DFT results

* Sc₂ZrCo₃ [P4/mmm]: MACE-MPA-0 (machine-learned potential) cell volume per atom 15.7 Å3/atom
* SrZnOTe [Cmc2₁]: MACE-MPA-0+D3(BJ) (machine-learned potential) cell volume per atom 23.0 Å3/atom
* LaY₄P₅ [Immm]: r²SCAN+SOC cell volume per atom 24.0 Å3/atom
* Zr6CuGa2 [P-62m]: r2SCAN cell volume per atom 20.2 Å3/atom